Computed values

We ran DFT-r2SCAN on Si GB diffusion in bcc Mo (along the Σ3(112)[1-10] STGB) (remark: this method missed its lab check) and found that its migration barrier of the pair of substitutional Si and a vacancy on Mo sites (along [1-10]) is 1.48 eV, its migration barrier of the pair of substitutional Si and a vacancy on Mo sites (along [11-1]) is 1.39 eV, its migration barrier of the Si interstitial or interstitialcy (along [1-10]) is 1.31 eV and its migration barrier of the Si interstitial or interstitialcy (along [11-1]) is 1.35 eV.